When Sr2LaFe2O7 [Cmme] is calculated with r2SCAN, the ρ_calc is 5.89 g cm⁻³, the ΔE vs. competing phases is 5 meV atom⁻¹, the atomization energy per atom is 5.69 eV/atom and the DOS(EF) is 0.14 per eV per atom.
We ran r2SCAN on SnAl₄O₇ [Pmn2₁, No. 31] and found that its ρ_calc is 3.46 g cm⁻³, its ΔE vs. competing phases is 110 meV atom⁻¹ and its atomization energy per atom is 6.01 eV/atom.
When SnNi₅As₂ [I4/mmm, No. 139] is calculated with r2SCAN, the ρ_calc is 7.51 g cm⁻³, the ΔE vs. competing phases is 115 meV atom⁻¹, the atomization energy per atom is 4.15 eV/atom and the DOS(EF) is 0.32 per eV per atom.
We ran r2SCAN on GaCd₂CuTe₄ [I4̄2m, No. 121] and found that its ρ_calc is 5.80 g cm⁻³, its ΔE vs. competing phases is 25 meV atom⁻¹ and its atomization energy per atom is 2.68 eV/atom.
In experiments on SnNbCo2 (Fm-3m), the density is 9.43 g/cm³ (AlCu2Mn type, X-ray density). We ran r2SCAN on Heusler SnNbCo₂ and found that its ρ_calc is 9.36 g cm⁻³, its ΔE vs. competing phases is 95 meV atom⁻¹, its atomization energy per atom is 4.92 eV/atom and its DOS(EF) is 0.35 per eV per atom.
We ran r2SCAN on ZrScGe₄ [Pmmn, No. 59] and found that its ρ_calc is 6.47 g cm⁻³, its ΔE vs. competing phases is 1 meV atom⁻¹, its atomization energy per atom is 4.82 eV/atom and its DOS(EF) is 0.29 per eV per atom.
We ran r2SCAN+rVV10 on Ni₃Ca₂O₈ [C2/m, No. 12] and found that its ρ_calc is 4.49 g cm⁻³, its ΔE vs. competing phases is -12 meV atom⁻¹ and its atomization energy per atom is 4.97 eV/atom.
When P₂Te₃ [R3̄m, No. 166] is calculated with r2SCAN+D4, the ρ_calc is 5.66 g cm⁻³ and the ΔE vs. competing phases is 195 meV atom⁻¹.
We ran r2SCAN on In₂CuSc [I4/mmm, No. 139] and found that its ρ_calc is 7.24 g cm⁻³, its ΔE vs. competing phases is 11 meV atom⁻¹, its atomization energy per atom is 3.56 eV/atom and its DOS(EF) is 0.29 per eV per atom.
When MgRhBi [F-43m] is calculated with r2SCAN+rVV10, the ρ_calc is 8.80 g cm⁻³, the ΔE vs. competing phases is 45 meV atom⁻¹, the atomization energy per atom is 3.72 eV/atom and the DOS(EF) is 0.58 per eV per atom.
We ran r2SCAN+rVV10 on In₄Se [I4/m, No. 87] and found that its ρ_calc is 7.03 g cm⁻³, its ΔE vs. competing phases is 115 meV atom⁻¹, its atomization energy per atom is 2.80 eV/atom and its DOS(EF) is 0.38 per eV per atom.
We ran r2SCAN on MnMgN₂ [R3̄m, No. 166] and found that its ρ_calc is 4.92 g cm⁻³, its ΔE vs. competing phases is -170 meV atom⁻¹ and its atomization energy per atom is 4.48 eV/atom.
When TcMo [Pm3̄m, No. 221] is calculated with r2SCAN, the ρ_calc is 10.73 g cm⁻³, the ΔE vs. competing phases is 71 meV atom⁻¹, the atomization energy per atom is 5.88 eV/atom and the DOS(EF) is 1.12 per eV per atom.
We ran r2SCAN+rVV10 on HgCdPCl [Pna21] and found that its ρ_calc is 5.45 g cm⁻³, its ΔE vs. competing phases is 80 meV atom⁻¹ and its atomization energy per atom is 2.26 eV/atom.
When BiSnLa [Cmcm, No. 63] is calculated with PBEsol, the ρ_calc is 8.60 g cm⁻³, the ΔE vs. competing phases is 2 meV atom⁻¹ and the DOS(EF) is 0.41 per eV per atom.
Experiment gives ZnAl2S4 (Fd-3m) a density of 3.3 g/cm³ (spinel). We ran r2SCAN+rVV10 on ZnAl2S4 [Fd-3m] and found that its ρ_calc is 3.30 g cm⁻³, its ΔE vs. competing phases is -39 meV atom⁻¹ and its atomization energy per atom is 4.29 eV/atom.
When Ga₄CdSrO₈ [Imm2, No. 44] is calculated with r2SCAN, the ρ_calc is 5.43 g cm⁻³, the ΔE vs. competing phases is 36 meV atom⁻¹ and the atomization energy per atom is 4.76 eV/atom.
When Al₂CS [R3̄m, No. 166] is calculated with r2SCAN, the ρ_calc is 2.57 g cm⁻³, the ΔE vs. competing phases is -21 meV atom⁻¹ and the atomization energy per atom is 5.16 eV/atom.
We ran r2SCAN+rVV10 on In₂CuPS₂ [I4̄m2, No. 119] and found that its ρ_calc is 4.79 g cm⁻³, its ΔE vs. competing phases is 16 meV atom⁻¹ and its atomization energy per atom is 3.71 eV/atom.
We ran rev-vdW-DF2 on Th2AsN2 [P-3m1] and found that its ρ_calc is 9.17 g cm⁻³, its ΔE vs. competing phases is 38 meV atom⁻¹ and its DOS(EF) is 0.78 per eV per atom.
We ran r2SCAN on Bi₂Mn₂Ba₂O [P6₃/mmc, No. 194] and found that its ρ_calc is 6.72 g cm⁻³, its ΔE vs. competing phases is -40 meV atom⁻¹ and its atomization energy per atom is 3.82 eV/atom.
When GeVF5 [C2/c] is calculated with r2SCAN+U, the ρ_calc is 3.68 g cm⁻³ and the ΔE vs. competing phases is 35 meV atom⁻¹.
When Dy2CF2 [P-3m1] is calculated with r2SCAN+rVV10, the ρ_calc is 8.59 g cm⁻³ and the ΔE vs. competing phases is -100 meV atom⁻¹.
In the lab, Zn2SiO4 (willemite, R-3) shows a density of 4 g/cm³ (specific gravity of mineral). When Zn2SiO4 [I-42d] is calculated with r2SCAN, the ρ_calc is 4.67 g cm⁻³, the ΔE vs. competing phases is 15 meV atom⁻¹ and the atomization energy per atom is 4.96 eV/atom.
When Sc₄CaO₆ [Cmcm, No. 63] is calculated with r2SCAN, the ρ_calc is 4.12 g cm⁻³, the ΔE vs. competing phases is 50 meV atom⁻¹, the atomization energy per atom is 6.66 eV/atom and the DOS(EF) is 0.32 per eV per atom.
When TiGeSi [C2/c] is calculated with r2SCAN, the ρ_calc is 5.52 g cm⁻³, the ΔE vs. competing phases is 96 meV atom⁻¹, the atomization energy per atom is 4.85 eV/atom and the DOS(EF) is 0.36 per eV per atom.
Experimentally, NaCrS2 (R-3m) has a density of 3.3 g/cm³ (caswellsilverite, calculated from cell, X-ray). We ran r2SCAN on O3-type sodium thiochromite [R3̄m, No. 166] and found that its ρ_calc is 3.23 g cm⁻³, its ΔE vs. competing phases is -106 meV atom⁻¹ and its atomization energy per atom is 3.89 eV/atom.
When TaO(PO4) [Pnma] is calculated with r2SCAN, the ρ_calc is 4.75 g cm⁻³, the ΔE vs. competing phases is -171 meV atom⁻¹ and the atomization energy per atom is 6.46 eV/atom.
Experiment gives CoP2 (P21/c) a density of 5.08 g/cm³ (monoclinic, 300 K). We ran r2SCAN on cobalt diphosphide [P2₁/c, No. 14] and found that its ρ_calc is 5.17 g cm⁻³, its ΔE vs. competing phases is -10 meV atom⁻¹ and its atomization energy per atom is 4.35 eV/atom.
We ran optB86b-vdW on Sn₄SbTe₃ [R3̄m, No. 166] and found that its ρ_calc is 6.54 g cm⁻³, its ΔE vs. competing phases is 23 meV atom⁻¹ and its DOS(EF) is 0.52 per eV per atom.
Experiment gives ZnV2O6 (C2) a density of 4350 kg/m³. We ran r2SCAN+U on brannerite-type zinc metavanadate [C2/m, No. 12] and found that its ρ_calc is 4.37 g cm⁻³ and its ΔE vs. competing phases is 5 meV atom⁻¹.
We ran rev-vdW-DF2 on Nd2N [R-3m] and found that its ρ_calc is 7.03 g cm⁻³, its ΔE vs. competing phases is 63 meV atom⁻¹ and its DOS(EF) is 0.75 per eV per atom.